Simulation summary

compound	space group	system	functional	remark	result	expt.
Sc4In3N7	C2/m, monoclinic	Pb incorporated on the In sublattice (site 1 of 2), 16.7% Pb-doped	r²SCAN	-	lattice parameter a 10.30 Å; unit-cell edge length b 4.592 Å; lattice constant c 7.285 Å; mean distance between the dopant and its 6 nearest neighbours 2.420 Å; relative change in volume per atom 2.142 %	-
TiCr2Si6	C222, orthorhombic	(001) surface, thickness t = 19.0 Å	rVV10	doubtful: it includes the strain energy of another functional's geometry	surface formation energy 2.07 J m⁻²	-
Mo2SBr2	Cmcm, orthorhombic	neutral O interstitial defect, 30-atom supercell, elemental reference states	rVV10	-	E_form 0.44 eV	-
Ag4SeTe	Pc, monoclinic	-	PBEsol	-	Hill shear modulus 14.76 GPa; VRH Young's modulus 41.47 GPa; ν_H 0.404; speed of sound (longitudinal, polycrystalline) 3.278 km/s; polycrystalline transverse sound velocity 1.315 km/s; Debye temperature from elastic wave velocities 161.5 K	-
WMoN2	P3m1, trigonal	F incorporated on the N sublattice (site 2 of 4), 1/16 substitution	PBE	-	electronic DOS in a window of about ±0.4 eV centered on the Fermi energy 0.432 states/eV per atom	-
Si3GeSn2	P3m1, trigonal	(11-20) surface, d_slab = 8.3 Å, hydrogen termination	PBEsol	-	slab thickness between the outermost non-H nuclei 6.359 Å; minimum interatomic distance excluding H atoms 2.340 Å	-
PtZrSnSe6	-	atomically thin sheet	PBEsol	-	electron affinity 4.99 eV	-
Mg3CdO4	Pm-3m, cubic	-	r2SCAN+rVV10	doubtful: it includes the strain energy of another functional's geometry	alloy formation enthalpy from the Fm-3m parent compounds MgO and CdO 154.4 meV per atom	-
ScGaAl2P4	P4/mmm, tetragonal	(110) surface, thickness t = 7.7 Å	r2SCAN+rVV10	-	workfunction 4.73 eV	-
Ga2InPAs2	I-4m2, tetragonal	(100) surface, thickness t = 6.1 Å	PBE+D3(BJ)	-	electron affinity 4.73 eV	-
MgSiO3	C2/m, monoclinic	(001) surface, thickness t = 16.5 Å	PBEsol	-	valence band maximum below the vacuum level 6.08 eV	-
YSc2AlN4	Pmmm, orthorhombic	-	r2SCANh	-	calculated bandgap energy 1.14 eV	-
half-Heusler MgPtSb	F-43m	(110) surface, 11.2 Å film	PBE	-	average distance from each atom to its closest neighbor 2.681 Å; z_max − z_min of the slab's atomic positions 9.180 Å; min. internuclear distance 2.600 Å	-
AlBP2	C2/m, monoclinic	(100) surface, thickness t = 5.9 Å	PET-OMAD-S (machine-learned potential)	-	surface formation energy 0.71 J m⁻²	-
In3GaSb4	Cm, monoclinic	-	PET-OMat-S (machine-learned potential)	-	Hill shear modulus 18.13 GPa; VRH Young's modulus 46.71 GPa; ν_H 0.288; empirical-model Hv 2.737 GPa; speed of sound (longitudinal, polycrystalline) 3.372 km/s; polycrystalline transverse sound velocity 1.839 km/s	-
wurtzite ZnSe	-	(11-20) surface, thickness t = 8.1 Å	HSE06@PBE	-	electron affinity 3.56 eV	ZnSe (F-43m): electron affinity = 4.09 eV (300 K)